DFT results

Task: estimate the r²SCAN+rVV10 on rescaled rev-vdW-DF2 geometries result for C in place of one Ir atom 0.8 Å below the Si-terminated IrSi(011) surface (axes b < a < c, C relaxes off the site) (remark: the same calculation in rev-vdW-DF2 missed its lab check on pure metals; reference state: a whole plane shifted sideways, so it may depend on the slab's size).
Answer: E$_{seg}$ (vs. equivalent site 3.5 Å deep, negative when this site is preferred) -0.14 eV

Task: estimate the ωB97M-V//ωB97X-D3(BJ) result for bond cleavage in gaseous PtOBr$_{2}$⁻ yielding PtOBr⁻ and a neutral Br atom (remark: not checked against measurements).
Answer: ΔE of dissociation at 0 K 1.93 eV

Task: estimate the transition-state theory on optB88-vdW//r²SCAN+rVV10 (no better than guessing on published processes) result for the initial uptake of tetrakis(dimethylamido)hafnium after the inhibitor (dimethylamino)trimethylsilane (100 Pa; a layer with a one-molecule gap in each cell wherever it stays) on bare Co(0001) surface relative to amorphous HfO$_{2}$ with 6.7 OH nm⁻² (under 10 Pa of precursor) (remark: r2SCAN+rVV10 missed its lab check on sticking probabilities; first steps on ideal surfaces, not a film's selectivity; one patch of a glass that a learned potential made; the limits are for a further step that takes 1 s or no time; this approach missed its lab check on selectivity; uptake on Co(0001) may be too high; uptake on HfO2 is rough).
Answer: lower bound on log10(r$_{uptake}$ on Co(0001) / r$_{uptake}$ on HfO$_{2}$) at 150 °C -1.5 and orders of magnitude by which uptake on Co(0001) is faster than on HfO$_{2}$ at 150 °C, upper limit 0.0

Q: What does LAK ΔSCF on r²SCAN geometries give for an O atom (neighbours In at 2.07 Å (which has 5 O), In at 2.19 Å (5 O), In at 2.29 Å (5 O), In at 2.43 Å (6 O); 3.05 Å from the defect) at an O vacancy holding one H (charge -1; as H on metal; the missing O was bonded to 4 In; nearest metals In at 1.7 Å, In at 1.9 Å, In at 2.2 Å, In at 3.1 Å and In at 3.7 Å) in amorphous oxide with a metal composition of In:Ga:Zn = 10:1:1 (remark: not checked against measurements; a learned potential made the glass; it may ionize in a larger cell; metals trap two of the electrons, and in HSE06 such forms are almost never as stable as charge +1; without the cell's charged background, about 0.2 eV higher per unit of positive charge)?
A: The O 1s chemical shift in binding energy, referenced to the average of all O sites in the defect-free film is 0.13 eV.

Task: estimate the harmonic transition-state theory on rev-vdW-DF2 result for SiH$_{2}$F(ads) → SiHF(ads) + H(ads) on Si-terminated tetragonal WSi$_{2}$(112) (remark: this method missed its lab check on barriers).
Answer: log10 of the forward rate coefficient in s⁻¹ at 200 °C 7.0, log10 of the forward rate coefficient in s⁻¹ at 300 °C 7.8 and log10 of the forward rate coefficient in s⁻¹ at 400 °C 8.4

Q: What does r²SCAN+rVV10//rev-vdW-DF2 give for the reaction HCl* → Cl* + H* on Si-terminated CoSi2(111) precovered with 8.1 Cl per nm² (in-plane cell area 1.12 nm²) (remark: not checked against measurements; the surface itself rearranges)?
A: The reaction energy for separately adsorbed reactants and products is 0.40 eV.

Task: estimate the B2GP-PLYP-D3(BJ)//ωB97X-D3(BJ) result for the reaction HfOBr(g) → HfBr(g) + O(g) (remark: not checked against measurements; spin-contaminated).
Answer: ΔE$_{diss}$(0 K) 7.73 eV

Task: estimate the GGA-PBEsol result for random substitution of molybdenum by silicon in cubic molybdenum (Im$\bar{3}$m) (6.0 for every 100 atomic sites of the perfect crystal).
Answer: minimum Si–Si nearest-neighbor distance 2.78 Å, minimum interatomic distance r$_{min}$ for Si-Mo pairs 2.61 Å and minimum Mo–Mo nearest-neighbor distance 2.60 Å

Task: estimate the ωB97M-V/SMD//B3LYP-D4 result for the fourth transition state in the aqueous cleavage of the Si-O bond of Si(OSiH3)F2-OSiH3 (a cluster model of SiO2) by HF (6 further explicit waters, etchant at 1 mol/L, associative path; at this point: Si-O breaks).
Answer: Si(central)–O(leaving) Wiberg index 0.05, partial charge on the central Si from IAO population analysis 2.00 e and net atomic charge of the leaving O from IAO population analysis -0.91 e

Task: estimate the r2SCAN meta-GGA result for an In atom (neighbours O at 2.12, 2.15, 2.17, 2.20 and 2.23 Å; nearest metal Zn at 3.17 Å; 4.34 Å from the defect) at interstitial H (charge 0; as H on metal; nearest metals Zn at 1.7 Å, Ga at 2.0 Å, Zn at 3.3 Å, Zn at 3.7 Å and In at 3.7 Å) in low-density a-InGaZnO$_{4}$ (ρ = 4.75 g/cm³) (remark: a learned potential made the glass; the structure isn't a minimum in HSE06; this method's Ga and In couplings were 30 to 70% too small in two measured radicals; the isotropic part lacks core polarization; this form is never the stable one in HSE06).
Answer: ¹¹⁵In isotropic hyperfine coupling constant -49.2 MHz, ¹¹⁵In A-tensor principal value (smallest by absolute value) -48.1 MHz, ¹¹⁵In A-tensor principal value (middle by absolute value) -49.6 MHz and ¹¹⁵In HFCC (largest-magnitude principal component) -49.9 MHz

Q: What does HSE06 ΔSCF on r²SCAN+rVV10 geometries give for a C atom (in C3H9Si; bonded to 3 H and Si; one of 3 alike) of the adsorbed product of the step SiMe3(NMe2) → SiMe3* + NMe2* on bare Ge(100) in the p(2×2) buckled-dimer reconstruction (θ = 0.78 nm⁻²) (remark: its lab check passed, but had no case like this; the product may have lower forms)?
A: The C 1s core-electron binding energy (CEBE) from the adsorbate-free substrate's vacuum level on a scale anchored to one measured line is 288.77 eV.

Task: estimate the HSE06 ΔSCF on r²SCAN+rVV10 geometries result for a surface O atom (bonded to H and Al, and to Mo of the adsorbate; 0.5 Å below the adsorbate-free surface's top heavy atom) beside reacted Mo(NMe2)4 (turned into C8H25MoN4 (with H from the slab, on O)) on amorphous Al$_{2}$O$_{3}$ with 7.2 OH groups/nm² (θ = 0.90 nm⁻²) (remark: its lab check passed, but had no case like this; one small patch, and a learned potential made the glass; the surface is metastable, as it has a lower form; other products may be lower).
Answer: O 1s core-electron binding energy (CEBE) from the adsorbate-free substrate's vacuum level on a scale anchored to one measured line 536.86 eV and XPS chemical shift of O 1s from the substrate component 0.87 eV

Q: What does ωB97M-V//PBE0-D3(BJ) give for the gas-phase reaction GeH3(hmds) → GeH2 + SiMe3(NHSiMe3) (hmds: bis(trimethylsilyl)amido) (remark: not checked against measurements)?
A: The ΔrH(298 K) is 147.7 kJ mol⁻¹, the Gibbs free energy of reaction at 298 K and 1 bar is 96 kJ mol⁻¹, the Gibbs free energy of reaction at 500 K and 1 bar is 61 kJ mol⁻¹ and the Gibbs free energy of reaction at 700 K and 1 bar is 26 kJ mol⁻¹.

Task: estimate the DD-PBE0 on HSE06 geometries result for Se on O's site in α-quartz SiO2 (P3221) (charge -1, spin 1/2, about C1 symmetry, nucleus: O with 2 Si at 1.60 to 1.61 Å, 3.47 Å from the atom with the most spin) (remark: this charge is never the stable one).
Answer: ¹⁷O Fermi contact term -10.1 MHz, ¹⁷O anisotropic HFCC A$_{aniso}$ (A∥ = A$_{iso}$ + 2A_aniso) -0.89 MHz, nuclear quadrupole coupling constant of ¹⁷O -5.48 MHz and net unpaired spin inside the atomic Voronoi polyhedron 0.022 electrons

Q: What does r²SCAN-D4/SMD//B3LYP-D4 give for hydrolytic Si–N scission by liquid H2O in a SiF$_{3}$-NH$_{2}$ cluster representing silicon nitride (associative reaction in pure water with 3 more waters included explicitly) (remark: this method missed its lab check; in ωB97M-V/SMD it lies below a neighboring minimum, so is no barrier from that side)?
A: The ΔG of TS2 vs. separated reactants (H transfer, 25 °C) is 2.7 kJ mol⁻¹ and the G$_{rel}$ of the 3rd TS (2 H transfers, T = 25 °C, separated reactants as reference) is -3.6 kJ mol⁻¹.

Task: estimate the RPBE on rescaled rev-vdW-DF2 geometries result for a single H-for-Ru substitution 1.3 Å under the terminating Al plane of RuAl(100) (H sits at the side of the vacancy, whose formation is included) (remark: the same calculation in rev-vdW-DF2 missed its lab check on pure metals).
Answer: substitution energy (H taken from gaseous ½ H2, Ru returned to solid Ru) 1.53 eV and E$_{seg}$ (vs. equivalent site 4.3 Å deep, negative when this site is preferred) 0.04 eV

Task: estimate the r²SCAN-D4/SMD//B3LYP-D4 result for the breaking of the Al-N bond in [Al(OH)$_{3}$-NH$_{2}$]⁻ (a model cluster for AlN under alkaline conditions) by H$_{3}$PO$_{4}$ in aqueous solution (extra explicit waters: 3, etchant: 1 M, path: new group binds to the metal first) (remark: this method missed its lab check; the change with temperature is unreliable; the metal has fewer neighbors than in many solids, so may react far more easily than its film; the metal may hold too few waters; ωB97M-V's barriers on metals are below measured ones).
Answer: log10 of the pseudo-first-order Eyring rate constant per bond in s⁻¹ at 80 °C and 1 mol/L etchant 9.5 and log10 of the pseudo-first-order Eyring rate constant per bond in s⁻¹ at 160 °C and 1 mol/L etchant 10.4

Task: estimate the ωB97M-V//ωB97X-D3(BJ) result for the CO⁺ + Ru(PF$_{3}$) + 2e⁻ fragmentation channel of gas-phase Ru(CO)(PF$_{3}$) under electron impact (remark: not checked against measurements; a ground state's spin is unsure).
Answer: thermochemical threshold at 0 K 15.77 eV

Task: estimate the RPBE + dilute-defect thermodynamics result for monoclinic AuAl (P2$_{1}$/m) (0.2 at.% excess Au, monoclinic angle β = 92°) (remark: the same calculation in r2SCAN missed its lab check on diffusion in compounds).
Answer: effective activation energy at 300 °C of diffusion by the Al vacancy, formation plus migration (across (100)) 0.93 eV and effective activation energy at 300 °C of diffusion by the Au interstitial, formation plus migration (across (100)) 1.94 eV

Q: What does RPBE on r²SCAN geometries give for Mg on Si's site in NiSi (Pnma) (remark: not checked against measurements)?
A: The Mg impurity formation energy, referenced to bulk Mg and bulk Si is 0.50 eV.

Task: estimate the rev-vdW-DF2//r²SCAN+rVV10 result for the removal of one surface atom as TiCl4(g) on initially bare TiN(111), ending in Ti, after replacing 6.5 N per nm² by 3 Cl each (surface area of 0.93 nm² per cell) (remark: not checked against measurements; a rebuilt layer, which a real surface needn't reach; an upper bound; r2SCAN+rVV10's magnetism here may be an artefact; the slab may be too thin).
Answer: lowest-energy removal cost among the sites examined, any ligands taken off the surface 2.36 eV

Task: estimate the DD-PBE0 on HSE06 geometries result for Y on Hf's site next to a vacancy of O in monoclinic HfO2 (P21/c) (charge 0, spin 1/2, on the O site with 3 Hf at a mean 2.08 Å, about C1 symmetry, nucleus: Hf with 6 O at 2.04 to 2.23 Å, 3.45 Å from the atom with the most spin).
Answer: net unpaired spin inside the atomic Voronoi polyhedron 0.206 electrons

Task: estimate the rev-vdW-DF2 result for an antiparallel bilayer of WS2 in AbA BaB stacking (sites lettered from the bottom, anions in capitals) (remark: not checked against measurements).
Answer: interlayer shear mode of rigid layers 18.0 cm-1 and layer-breathing phonon frequency with the layers treated as rigid 31.3 cm-1

Task: estimate the r2SCAN meta-GGA result for a Ga atom (bonded to 4 O; 3.60 Å from the defect) at interstitial H (charge +1; as a hydroxyl; nearest metals Ga at 2.3 Å, Zn at 2.4 Å, Ga at 2.7 Å, Zn at 2.9 Å and Ga at 3.6 Å) in amorphous oxide with a metal composition of In:Ga:Zn = 1:1:2 (remark: such values missed their lab check; a learned potential made the glass).
Answer: nuclear quadrupole coupling constant C_Q of ⁷¹Ga -16.1 MHz and asymmetry parameter η of the electric field gradient tensor 0.84